DFT-r2SCAN gives MgNbOsIr (#216) an average volume per atom of 15 Å³ per atom.

DFT-r2SCAN gives the TaMo₄Si(213) surface (#131) a specific surface energy of 2.7 J/m^2.

r²SCANh predicts that Sr₂₃CuW₇ReO₄₈ (#2) has a heat of formation of -2.9 eV atom⁻¹.

DFT-r2SCAN gives MnFe₂Ge₃ (#65) a B0 of 108 GPa.